Computed values

amorphous In-Zn oxide (In:Zn = 1:2), O atom (bonded to 2 In and 1 Zn; 3.61 Å from the defect) at an O vacancy holding one H (charge -1; as H on metal; the missing O was bonded to 4 In; nearest metals In at 1.9 Å, In at 2.2 Å, In at 2.3 Å, In at 2.7 Å and Zn at 2.9 Å)
functional: r2SCAN meta-GGA
remark: not checked against measurements; a learned potential made the glass; it may ionize in a larger cell; metals trap two of the electrons, and in HSE06 such forms are almost never as stable as charge +1; without the cell's charged background, about 0.2 eV higher per unit of positive charge; with the core hole its sign may differ
O 1s BE shift (initial state only) vs. mean O BE of the defect-free film: -0.68 eV
ΔEB(O 1s, initial state) with respect to the same site in the defect-free cell: -0.06 eV

Th at the Ir(111)/TaN(0001) coincidence interface with N-terminated WC-type TaN, most compressed Ir site, solute density 1/1.02 nm⁻², coincidence cell 16:13, twist 13.9°, ε(TaN) = 2.7%, 2.7%
functional: r2SCAN meta-GGA
remark: not checked against measurements; an idealized interface, with no sites tried inside the TaN; the solute relaxes over 1 Å off that site
E_seg vs. substitutional solute in bulk Ir (E_seg < 0: segregation favored): -2.89 eV

tetragonal (P42/nmc) phase of Hf₀.₅Zr₀.₅O₂ doped with Yb on 18.8% of cation sites, with 4.69% of the O sites vacant for charge compensation, σ = 0, single SQS configuration, Hf₁₃Zr₁₃Yb₆O₆₁
functional: HSE06 hybrid DFT
remark: not checked against measurements; the tetragonal cell is distorted, and is tetragonal only on average; nearer to cubic than to tetragonal; 4f levels left out
calculated band gap (counting any defect levels): 5.55 eV

wurtzite BeO in P6₃mc, vanadium replacing beryllium, Δμi = 0 for all elements, relative to the elemental phases
functional: HSE06 hybrid DFT
remark: a hybrid suits this metal reservoir poorly; not checked against measurements
charge-state -1 formation energy (EF at the VB maximum): 11.28 eV
charge-state -2 formation energy (EF at the VB maximum): 20.16 eV
charge-state -3 formation energy (EF at the VB maximum): 29.31 eV

gaseous YPh3
functional: PBE0-D3(BJ)
electric dipole moment: 0.36 D
HOMO energy, E_HOMO: -6.58 eV
calculated HOMO–LUMO gap: 5.01 eV
zero point energy: 702.9 kJ mol⁻¹
standard molar entropy at 298 K: 584 J/(mol K)
wavenumber of the strongest IR-active mode in the harmonic approximation: 720 cm-1

gaseous Cu(NMe2)2, name: bis(dimethylamido)copper
functional: ωB97M-V//ωB97X-D3(BJ)
remark: not checked against measurements; the double hybrid and the other functionals disagree; a ground state's spin is unsure; spin-contaminated
first adiabatic ionization energy: 6.39 eV

Σ3 CSL asymmetric tilt boundary in bcc Nb (GB planes (774) and (558), rotation axis [11̄0])
functional: PBEsol + Landauer transport
remark: the same calculation in r2SCAN missed its lab check; may depend on the cell's size
specific resistance: 0.684 fΩ m²
R̄ (incident from (774) grain): 56.2 %
R̄ (incident from (558) grain): 56.5 %
Landauer conductance per unit area: 0.8245 ×10¹⁵ S/m²

methylated amorphous SiO2 (a model of SiOCH), with 2.8 Si-CH3 and 1.4 OH per nm², ethanethiol adsorbed, 1.45 nm² cell
functional: HSE06-D3(BJ)//r²SCAN+rVV10
remark: not checked against measurements; one patch of a glass that a learned potential made; the slab may have a lower form
E_ads of the molecule (negative = bound): -0.71 eV